Computed values

| Compound | Space group | Functional | Result |
|---|---|---|---|
| Zn2MgN2 | #73 | r2SCAN meta-GGA | highest vibration at Γ, without the longitudinal shift 595 cm⁻¹; lowest optical vibration 95 cm⁻¹; root-mean-square frequency of the vibrations 359 cm⁻¹ |
| TaSc3N4 | #221 | r2SCAN meta-GGA | highest vibration at Γ, without the longitudinal shift 549 cm⁻¹; lowest optical vibration 190 cm⁻¹; root-mean-square frequency of the vibrations 394 cm⁻¹ |
| Ga8Rh3Y3 | #71 | r2SCAN meta-GGA | highest vibration at Γ, without the longitudinal shift 241 cm⁻¹; lowest optical vibration 76 cm⁻¹; frequency of Y in step with its own copies 133.9 cm⁻¹ |
| Ca2ZnGe2O7 | P-421m | r2SCAN meta-GGA | highest vibration at Γ, without the longitudinal shift 858 cm⁻¹ |
| Al7Cu5Sr | #44 | r2SCAN meta-GGA | highest vibration at Γ, without the longitudinal shift 363 cm⁻¹; lowest optical vibration 99 cm⁻¹; root-mean-square frequency of the vibrations 221.7 cm⁻¹ |
| Al3YGe3 | #36 | r2SCAN meta-GGA | highest vibration at Γ, without the longitudinal shift 373 cm⁻¹; lowest optical vibration 27 cm⁻¹; frequency of Y in step with its own copies 130.4 cm⁻¹ |
| BaBF5 | #11 | r2SCAN meta-GGA | highest vibration at Γ, without the longitudinal shift 1167 cm⁻¹; strongest Raman line between 120 and 400 cm⁻¹ 196 cm⁻¹; scattering efficiency of the strongest Raman line between 120 and 400 cm⁻¹ 7.2 10⁻⁹ per cm and steradian; share of the strongest Raman line between 120 and 400 cm⁻¹ in the spectrum's area 14 %; scattering efficiency of all the Raman lines between 120 and 400 cm⁻¹, longitudinal ones aside 26.2 10⁻⁹ per cm and steradian |
| schafarzikite-type NiSb2O4 | - | r2SCAN+U | highest vibration at Γ, without the longitudinal shift 740 cm⁻¹ |
| VSeBr | #119 | r2SCAN meta-GGA | highest vibration at Γ, without the longitudinal shift 329 cm⁻¹; share of the strongest infrared line in the strength of all 29 %; strength of the strongest infrared line 55 km/mol per formula unit; strength per volume of all the infrared lines 2.67 km/mol per Å³; frequency of the strongest infrared line 216 cm⁻¹ |
| palmierite-type Nb2Ba3O8 | - | r2SCAN meta-GGA | highest vibration at Γ, without the longitudinal shift 856 cm⁻¹ |
| TiSc2N3 | #164 | r2SCAN meta-GGA | highest vibration at Γ, without the longitudinal shift 618 cm⁻¹ |
| MnSb2O6 | P-31m | r2SCAN meta-GGA | highest vibration at Γ, without the longitudinal shift 654 cm⁻¹; share of the strongest infrared line in the strength of all 43 %; strength of the strongest infrared line 2515 km/mol per formula unit; strength per volume of all the infrared lines 52.97 km/mol per Å³; frequency of the strongest infrared line 520 cm⁻¹ |
| Sn2Ni2ZrSc | #160 | r2SCAN meta-GGA | highest vibration at Γ, without the longitudinal shift 228 cm⁻¹; lowest optical vibration 113 cm⁻¹; root-mean-square frequency of the vibrations 170 cm⁻¹ |
| Ruddlesden-Popper Ni2K3F7 | - | r2SCAN+U | highest vibration at Γ, without the longitudinal shift 459 cm⁻¹; share of the strongest infrared line in the strength of all 33 %; strength of the strongest infrared line 734 km/mol per formula unit; strength per volume of all the infrared lines 13.19 km/mol per Å³; frequency of the strongest infrared line 448 cm⁻¹ |
| Pd3Zr2P3 | #62 | r2SCAN meta-GGA | highest vibration at Γ, without the longitudinal shift 420 cm⁻¹; lowest optical vibration 47 cm⁻¹; root-mean-square frequency of the vibrations 211.7 cm⁻¹ |
| CdC4O4 | #140 | r2SCAN meta-GGA | highest vibration at Γ, without the longitudinal shift 1814 cm⁻¹ |
| Tl2Cu3Se6O18 | #2 | r2SCAN+U | highest vibration at Γ, without the longitudinal shift 822 cm⁻¹; share of the strongest infrared line in the strength of all 16 %; strength of the strongest infrared line 2540 km/mol per formula unit; strength per volume of all the infrared lines 37.14 km/mol per Å³ |
| Pd3Te | #82 | r2SCAN meta-GGA | highest vibration at Γ, without the longitudinal shift 185 cm⁻¹; lowest optical vibration 32 cm⁻¹; root-mean-square frequency of the vibrations 117.2 cm⁻¹ |
| Ir2CaO6 | #162 | r2SCAN meta-GGA | highest vibration at Γ, without the longitudinal shift 672 cm⁻¹; share of the strongest infrared line in the strength of all 37 %; strength of the strongest infrared line 2112 km/mol per formula unit; strength per volume of all the infrared lines 49.60 km/mol per Å³ |
| CuAg2P4O12 | #15 | r2SCAN+U | highest vibration at Γ, without the longitudinal shift 1283 cm⁻¹; share of the strongest infrared line in the strength of all 20 %; strength of the strongest infrared line 2731 km/mol per formula unit; strength per volume of all the infrared lines 55.57 km/mol per Å³; frequency of the strongest infrared line 893 cm⁻¹ |
| TiDySbO6 | #149 | r2SCAN meta-GGA | highest vibration at Γ, without the longitudinal shift 693 cm⁻¹; scattering efficiency of the strongest Raman line between 700 and 1400 cm⁻¹ 0.0 10⁻⁹ per cm and steradian; scattering efficiency of all the Raman lines between 700 and 1400 cm⁻¹, longitudinal ones aside 0.0 10⁻⁹ per cm and steradian |
| Ga2Pt3Na | #191 | r2SCAN meta-GGA | highest vibration at Γ, without the longitudinal shift 259 cm⁻¹; lowest optical vibration 36 cm⁻¹; frequency of Na in step with its own copies 126.8 cm⁻¹ |
| AlPt2CaSi | #129 | r2SCAN meta-GGA | highest vibration at Γ, without the longitudinal shift 357 cm⁻¹; lowest optical vibration 59 cm⁻¹; frequency of Ca in step with its own copies 169.8 cm⁻¹ |
| M'-type TaLuO4 | - | r2SCAN meta-GGA | highest vibration at Γ, without the longitudinal shift 816 cm⁻¹; share of the strongest infrared line between 770 and 1250 cm⁻¹ in the strength of all 2 %; strength of the strongest infrared line between 770 and 1250 cm⁻¹ 107 km/mol per formula unit; strength per volume of all the infrared lines between 770 and 1250 cm⁻¹ 1.50 km/mol per Å³; strongest infrared line between 770 and 1250 cm⁻¹ 796 cm⁻¹ |